Computed values

formula & symmetry & system & method & remark & result \\
\hline
GaAl₃P₃Bi & R3m & - & HISS & - & shear modulus (Hill average) 47.77 GPa; Young's modulus (Hill average) 119.7 GPa; elastic constant C11 151.3 GPa; elastic constant C12 48.41 GPa; elastic constant C13 41.18 GPa; elastic constant C33 161.0 GPa \\
orthorhombic LuGaO₃ & - & (100) slab, 11.0 Å thin film & r2SCAN+rVV10 & - & ionization energy 6.5 eV \\
HfNi2Si2 & I4/mmm & Sb substituting for Hf, 1 in 5 & r2SCAN+rVV10+SOC & - & density of states within about 0.4 eV of the Fermi level 0.496 states/eV per atom \\
RuO₂ & Pa-3 & chromium-for-ruthenium substitution, site fraction 1/8 & WC & - & density of states within about 0.4 eV of the Fermi level 0.566 states/eV per atom; spin polarisation near the Fermi level -3.46 %; net spin moment of the cell 1.949 μB; largest spin moment on one atom 2.293 μB \\
GaAl₃B₄CN₇ & P1 & middle dopant pair & TM & doubtful: the cells may differ in a second way, such as a distortion that only some of them made, so their differences needn't come from the stated change & theoretical widest gap near the Fermi level 2.048 eV; theoretical gap between filled and empty levels 2.048 eV \\
SrTcO₃ & C2/m & indium-for-technetium substitution, site fraction 1/6 & r2SCAN+D3(BJ) & doubtful: the cell isn't fully relaxed & theoretical widest gap near the Fermi level 0.343 eV; theoretical gap between filled and empty levels 0.343 eV \\
K2ZnO2 & Ibam & Ba substituting for K, 1 in 12 & r2SCAN+SOC & - & theoretical widest gap near the Fermi level 2.452 eV; theoretical gap between filled and empty levels 0.000 eV \\
RhPd₆Pt₂ & Immm & - & DFT (PBEsol) & - & volume 15 Å³/atom \\
Mg₃S₂Se & Immm & phosphorus-for-sulfur substitution, site fraction 1/18 & RS-DDH & doubtful: the run may have ended in a false, metastable or unconverged electronic or spin state & theoretical widest gap near the Fermi level 1.982 eV; theoretical gap between filled and empty levels 0.000 eV \\
monoclinic AlNbO4 & C2/m & (001) surface, 12.3 Å film & DFT (PBEsol) & - & surface energy 0.8 J/m2 \\
MgAl3Sc2Cd2 & Immm & - & DFT (LDA) & doubtful: it includes the strain energy of another functional's geometry & energy of formation -0.3 eV/atom \\
LiFeSiO₄ & Pc & nickel-for-lithium substitution, site fraction 1/4 & DFT (r2SCAN) & - & net spin moment of the cell 21 μB; largest spin moment on one atom 3.884 μB \\
Ga₄NP₃ & R3m & silicon-for-phosphorus substitution (site 2 of 3), site fraction 1/12 & LC-ωPBE & doubtful & net spin moment of the cell 0.001 μB; largest spin moment on one atom 0.001 μB \\
RhPt3Pd3 & R-3 & - & SevenNet-0 (machine-learned potential) & - & elastic constant C44 47.22 GPa; Poisson's ratio (Hill average) 0.374; longitudinal speed of sound in a polycrystal 4.197 km/s; transverse speed of sound in a polycrystal 1.885 km/s; elastic Debye temperature 254.5 K \\
ZrRhAg₂ & I4/mmm & - & DFT (PBEsol) & - & bulk modulus 162 GPa \\
SrO2 & Immm & (001) surface, 9.7 Å film & DFT (PBEsol) & - & surface energy 0.7 J/m2 \\
ordered Ga₀.₄Al₀.₆P₀.₂As₀.₈ & R3m & - & SCAN+rVV10 & doubtful: it includes the strain energy of another functional's geometry & energy of formation -0.5 eV/atom \\
CaRhGe₂ & C2/m & copper-for-rhodium substitution, site fraction 1/8 & DFT (r2SCAN) & - & substitution energy 1.0 eV \\
Li2SeI6 & R-3 & sheet, 2 layers & DFT (LDA) & - & theoretical band gap 1.7 eV \\
ZnN₂O₆ & Pa-3 & silicon-for-nitrogen substitution, site fraction 1/8 & MACE-MPA-0 (machine-learned potential) & - & substitution energy -4.6 eV \\
RhPtCu₂ & R3m & (11-20) slab, 6.6 Å thin film & DFT (r2SCAN) & - & surface energy 2.1 J/m2 \\
PdMoP₂ & P6₃/mmc & - & DFT (r2SCAN) & - & density of states within about 0.4 eV of the Fermi level 0.311 states/eV per atom \\
LaPd4Se2 & P42/mnm & Ba substituting for La, 1 in 4 & DFT (PBEsol) & - & density of states within about 0.4 eV of the Fermi level 0.518 states/eV per atom \\
double perovskite MgLa₂IrO₆ & - & (010) slab, 8.4 Å thin film & HISS & doubtful: this k-mesh is coarse for a metal & electron affinity 3.6 eV \\